Simulation summary

crystal & symmetry & system & functional & maximum distance from Al to its first-shell neighbors [Å] & avg. transverse strain ε$_T$ [%] \\
\hline
ordered Ga$_{0.5}$Al$_{0.5}$N & No. 31 & uniaxial strain ∥ [100]: -1.2% & PBE & 1.918 & 0.279 \\